When a neutral sulfur vacancy (V_{S}) (site 5 of 5) in S5 Se3 Ta1 W3 (space group Pm, no. 6) (24-atom supercell) is calculated with rVV10 (remark: doubtful: the average over energy may be far from the value at the Fermi level itself, and can even change the other way), the density of states within about 0.4 eV of the Fermi level is 0.163 states/eV per atom. When a neutral sulfur vacancy (Vac_{S}) (site 2 of 8) in Mo2 S8 V1 W1 (space group P3m1, no. 156) (36-atom supercell) is calculated with rVV10, the density of states within about 0.4 eV of the Fermi level is 0.189 states/eV per atom, the spin polarisation near the Fermi level is 3.39 %, the net spin moment of the cell is 1.264 μB and the largest spin moment on one atom is 0.346 μB. When Al4 Co3 Mn1 (space group P4/mmm, no. 123) is calculated with SOGGA, the density of states within about 0.4 eV of the Fermi level is 0.524 states/eV per atom, the spin polarisation near the Fermi level is -16.96 % and the largest spin moment on one atom is 1.953 μB. When a neutral interstitial oxygen atom (O_{i}) in Au5 Cu7 (space group C2/m, no. 12) (36-atom supercell) is calculated with r2SCAN+rVV10, the density of states within about 0.4 eV of the Fermi level is 0.273 states/eV per atom. When Co3 Cu1 Sc4 (space group P4/mmm, no. 123) is calculated with r2SCAN, the density of states within about 0.4 eV of the Fermi level is 0.480 states/eV per atom, the spin polarisation near the Fermi level is 8.06 % and the largest spin moment on one atom is 1.055 μB. We ran rev-vdW-DF2 on Pd1 S4 Se1 Ta2 Te1 (space group Cm, no. 8) and found that its density of states within about 0.4 eV of the Fermi level is 0.172 states/eV per atom and its energy of mixing from PdTa2S4Se2 and PdTa2S4Te2 in the C2/m structure is 0.407 meV/atom. We ran rev-vdW-DF2 on neutral antisite rhodium on the hafnium sublattice (Rh_{Hf}) in Hf3 In3 Rh2 (space group P31m, no. 157) (48-atom supercell) and found that its density of states within about 0.4 eV of the Fermi level is 0.472 states/eV per atom. When Al5 Ba2 Sn1 Sr3 (space group P-6m2, no. 187) is calculated with r2SCAN, the density of states within about 0.4 eV of the Fermi level is 0.325 states/eV per atom. We ran optB88-vdW on As1 Sc2 Sn1 (space group R-3m, no. 166) and found that its density of states within about 0.4 eV of the Fermi level is 0.401 states/eV per atom. When CuAl2-type iron digermanide is calculated with LDA, the density of states within about 0.4 eV of the Fermi level is 0.545 states/eV per atom, the spin polarisation near the Fermi level is -21.60 % and the largest spin moment on one atom is 1.544 μB. In the lab, it shows an ordered moment of 1 μB (for Fe, 4.2 K, approximate). When a neutral interstitial hydrogen atom (H_{i}) in Au1 La2 Pt2 (space group P4/mbm, no. 127) (30-atom supercell) is calculated with PBEsol, the density of states within about 0.4 eV of the Fermi level is 0.503 states/eV per atom. We ran PBEsol on Mo substituting for Pd in B2 PdCu (space group Pm-3m) (1 in 16) and found that its density of states within about 0.4 eV of the Fermi level is 0.707 states/eV per atom and its spin polarisation near the Fermi level is 0.81 %. When a vanadium-for-molybdenum substitution in Co12 Mo2 Ti1 W1 (space group P-6m2, no. 187) (substitution level 1/6) is calculated with HISS, the density of states within about 0.4 eV of the Fermi level is 0.322 states/eV per atom. When In4 La1 Ru1 (space group Pmma, no. 51) is calculated with HSE06, the density of states within about 0.4 eV of the Fermi level is 0.355 states/eV per atom. We ran PBEsol on LaPd5Ag2 (space group C2/m) and found that its density of states within about 0.4 eV of the Fermi level is 0.403 states/eV per atom. We ran WC on a lithium-for-germanium substitution (Li_{Ge}) in A15 niobium-germanium (Li doping level: 25%) (remark: doubtful: the average over energy may be far from the value at the Fermi level itself, and can even change the other way) and found that its density of states within about 0.4 eV of the Fermi level is 1.183 states/eV per atom. We ran optB88-vdW on neutral antisite sulfur on the selenium sublattice (S_{Se}) (site 2 of 3) in Pt2 S3 Se3 Ta1 (space group P3m1, no. 156) (36-atom supercell) and found that its density of states within about 0.4 eV of the Fermi level is 0.249 states/eV per atom. When an indium-for-aluminum substitution (In_{Al}) in Al1 Ni4 U1 (space group F-43m, no. 216) (substitution level 1/4) is calculated with r2SCAN+SOC, the density of states within about 0.4 eV of the Fermi level is 1.282 states/eV per atom. When an indium-for-germanium substitution (In_{Ge}) (5-fold site) in Co1 Ge3 La1 (space group I4mm, no. 107) (substitution level 1/15) is calculated with HSE06, the density of states within about 0.4 eV of the Fermi level is 0.278 states/eV per atom. When a niobium-for-molybdenum substitution (Nb_{Mo}) (6-fold site) in Ge6 Mo9 W1 (space group C2, no. 5) (substitution level 1/18) is calculated with vdW-DF-cx, the density of states within about 0.4 eV of the Fermi level is 0.677 states/eV per atom. We ran HSE06 on a tungsten-for-copper substitution (W_{Cu}) in L10 AuCu (substitution level 1/16) and found that its density of states within about 0.4 eV of the Fermi level is 0.291 states/eV per atom. We ran r2SCAN on a neutral He interstitial in EuCd11 (space group I41/amd) (24-atom cell) and found that its density of states within about 0.4 eV of the Fermi level is 0.462 states/eV per atom, its spin polarisation near the Fermi level is 51.61 %, its net spin moment of the cell is 14.12 μB and its largest spin moment on one atom is 6.564 μB. When a rhodium-for-manganese substitution (Rh_{Mn}) (14-fold site) in manganese(II) nitride (space group P4/mmm, no. 123) (substitution level 1/24) is calculated with r2SCAN, the density of states within about 0.4 eV of the Fermi level is 0.324 states/eV per atom, the spin polarisation near the Fermi level is 1.16 %, the net spin moment of the cell is 3.18 μB and the largest spin moment on one atom is 3.516 μB. When a neutral iridium vacancy (V_{Ir}) in In4 Ir1 La1 (space group Pmma, no. 51) (24-atom supercell) is calculated with r2SCAN (remark: doubtful: the average over energy may be far from the value at the Fermi level itself, and can even change the other way), the density of states within about 0.4 eV of the Fermi level is 0.388 states/eV per atom.